{"formula": "gaseous W(NO)", "case": "name: nitrosyltungsten", "xc": "ωB97X-D3(BJ)", "remark": "a ground state's spin is unsure", "internuclear separation R(W–N) [Å]": 1.762}